First-principles data

crystal & symmetry & case & method & remark & energy of substitution [eV] \\
\hline
AgAlS2 & P3m1 & Hg substituting for Al, 1 in 9 & r2SCAN+rVV10 & - & 4.1 \\
orthorhombic InS & - & scandium at the indium position, 1 out of 16 & r²SCAN & doubtful: it includes the strain energy of another functional's geometry & -1.9 \\
tetragonal TiRh$_{4}$Zn$_{2}$Al & P4/mmm, No. 123 & tantalum at the titanium position, 1 out of 4 & PBEsol & - & 0.5 \\
monoclinic ordered YSc$_{1.5}$In$_{0.5}$N$_{3}$ & P2/m, No. 10 & carbon at the nitrogen position (next to 4 Sc and 2 Y), 1 out of 12 & SOGGA & doubtful: it includes the strain energy of another functional's geometry & 4.1 \\
trigonal Mg$_{3}$Cd$_{3}$S$_{2}$Se$_{4}$ & P3m1, No. 156 & antimony at the cadmium position (next to 3 S and 1 Se), 1 out of 12 & r2SCAN+rVV10 & - & 2.8 \\
Nb$_{2}$TiSe$_{6}$ & - & phosphorus at the selenium position (next to 1 Nb and 2 Ti) in a sheet, 1 out of 18 & r²SCAN & doubtful & 1.2 \\
trigonal ordered Cd$_{0.75}$Zn$_{0.25}$S & P3m1, No. 156 & manganese at the zinc position (site 1 of 2), 1 out of 6 & PBEsol & - & 0.6 \\
AlN & R3m & C substituting for N (site 2 of 5), 1 in 35 & PET-OMat-S (machine-learned potential) & - & 4.3 \\
triclinic Cd$_{4}$Hg$_{3}$SeTe$_{6}$ & P1, No. 1 & arsenic at the tellurium position (site 3 of 6), 1 out of 12 & PBEsol & - & 1.2 \\
Ti4SnBiN2 & P-6m2 & Sb substituting for Bi, 1 in 4 & MACE-MPA-0 (machine-learned potential) & - & -0.7 \\
tetragonal Ti$_{2}$MnIr$_{2}$NiAl$_{2}$ & P$\bar{4}$m2, No. 115 & ruthenium at the iridium position (site 1 of 2), 1 out of 8 & PET-OMat-S (machine-learned potential) & - & 0.6 \\
D022 Pd$_{3}$In & - & rhenium at the indium position, 1 out of 8 & optB86b-vdW & doubtful: it includes the strain energy of another functional's geometry & 2.6 \\
tetragonal Ba$_{2}$Ag$_{3}$GaSn$_{4}$ & P$\bar{4}$m2, No. 115 & indium at the silver position (4-fold site), 1 out of 12 & PBEsol & - & -0.2 \\
SC16 GaAs & Pa-3 & Ca substituting for Ga, 1 in 16 & HSE06 & doubtful: it includes the strain energy of another functional's geometry & -0.3 \\
tetragonal Pd$_{6}$AuAg & P4/mmm, No. 123 & platinum at the palladium position (next to 4 Ag and 8 Pd), 1 out of 24 & HSE06 & - & 0.1 \\
tetragonal Pt$_{2}$CuAl & P4/mmm, No. 123 & antimony at the copper position, 1 out of 8 & r²SCAN & - & 1.7 \\
NbS & P-3m1 & Pb substituting for Nb, 1 in 18 & PBEsol & - & 3.9 \\
hexagonal Sc$_{5}$Si$_{3}$ & P6$_{3}$/mcm, No. 193 & lutetium at the scandium position (15-fold site), 1 out of 30 & OFR2 & doubtful: it includes the strain energy of another functional's geometry & 0.1 \\
orthorhombic Ca$_{2}$Ir$_{5}$B$_{4}$ & Fmmm, No. 69 & copper at the iridium position (site 3 of 3), 1 out of 15 & PBEsol & - & 1.5 \\
L12 TaCo$_{3}$ & Pm$\bar{3}$m, No. 221 & beryllium at the cobalt position, 1 out of 24 & r2SCAN+rVV10 & - & 0.1 \\
Y2Ge & P31m & Pb substituting for Ge (site 2 of 2), 1 in 9 & r²SCAN & - & 0.5 \\
tetragonal RuIr$_{6}$Ga & P4/mmm, No. 123 & germanium at the gallium position, 1 out of 4 & HSE06 & doubtful: it includes the strain energy of another functional's geometry & 0.6 \\
MgO2 & Pa-3 & Cd substituting for Mg, 1 in 16 & r²SCAN & - & 4.0 \\
D0c Pt$_{3}$Al & - & iron at the aluminum position, 1 out of 8 & N12 & doubtful: it includes the strain energy of another functional's geometry & 2.5 \\